{"compound": "Cu8GaSi2", "space_group": "No. 71", "method": "MACE-MPA-0 (machine-learned potential)", "G_H [GPa]": 39.38, "polycrystalline Young's modulus (Hill) [GPa]": 106.8, "highest zone-center phonon frequency of the computed cell [cm^-1]": 334.6, "Poisson's ratio (Hill)": 0.356, "polycrystalline longitudinal sound velocity [km s⁻¹]": 4.847, "polycrystalline transverse sound velocity [km s⁻¹]": 2.290}
{"compound": "Y3AuAl3Si2", "space_group": "P-62m", "method": "SevenNet-l3i5 (machine-learned potential)", "G_H [GPa]": 29.20, "polycrystalline Young's modulus (Hill) [GPa]": 78.63, "c11 [GPa]": 110.7, "c12 [GPa]": 68.37, "c13 [GPa]": 70.06, "c33 [GPa]": 133.2}
{"compound": "Rb2RuCl5Br", "space_group": "No. 107", "method": "SevenNet-0 (machine-learned potential)", "G_H [GPa]": 3.40, "polycrystalline Young's modulus (Hill) [GPa]": 9.19, "c11 [GPa]": 14.53, "c12 [GPa]": 6.83, "c13 [GPa]": 8.63, "c33 [GPa]": 14.61}
{"compound": "Al2GeO5", "space_group": "No. 63", "method": "rigid-ion Morse (force field)", "remark": "doubtful: it relaxed to a cell whose proportions differ from the given one's by over 8%", "G_H [GPa]": 95.62, "polycrystalline Young's modulus (Hill) [GPa]": 248.7, "Poisson's ratio (Hill)": 0.300, "polycrystalline longitudinal sound velocity [km s⁻¹]": 8.741, "polycrystalline transverse sound velocity [km s⁻¹]": 4.671, "elastic-constant Debye temperature T_D [K]": 726.2}
{"compound": "BeCd2SeTe2", "space_group": "No. 119", "method": "PET-OMat-S (machine-learned potential)", "G_H [GPa]": 19.66, "polycrystalline Young's modulus (Hill) [GPa]": 51.36, "c11 [GPa]": 72.79, "c12 [GPa]": 20.73, "c13 [GPa]": 36.27, "c33 [GPa]": 66.97}
{"compound": "Ni2V2O7", "space_group": "No. 12", "method": "PET-OMat-S (machine-learned potential)", "G_H [GPa]": 47.17, "polycrystalline Young's modulus (Hill) [GPa]": 125.1, "Poisson's ratio (Hill)": 0.326, "polycrystalline longitudinal sound velocity [km s⁻¹]": 6.706, "polycrystalline transverse sound velocity [km s⁻¹]": 3.406, "elastic-constant Debye temperature T_D [K]": 492.4}
{"compound": "SrPtTe", "space_group": "No. 63", "method": "r2SCAN", "G_H [GPa]": 27.15, "polycrystalline Young's modulus (Hill) [GPa]": 71.78, "Poisson's ratio (Hill)": 0.322, "polycrystalline longitudinal sound velocity [km s⁻¹]": 3.476, "polycrystalline transverse sound velocity [km s⁻¹]": 1.782, "elastic-constant Debye temperature T_D [K]": 199.2}
{"compound": "Cu2SiSeTe2", "space_group": "No. 36", "method": "PET-OMAD-S (machine-learned potential)", "G_H [GPa]": 24.85, "polycrystalline Young's modulus (Hill) [GPa]": 65.86, "Poisson's ratio (Hill)": 0.325, "polycrystalline longitudinal sound velocity [km s⁻¹]": 4.097, "polycrystalline transverse sound velocity [km s⁻¹]": 2.086, "elastic-constant Debye temperature T_D [K]": 242.2}